First-principles data

[B1WC] AgCuAlGaSe4 [Pm]: energy of mixing from AgCuAl2Se4 and AgCuGa2Se4 in the Amm2 structure = 0.621 meV/atom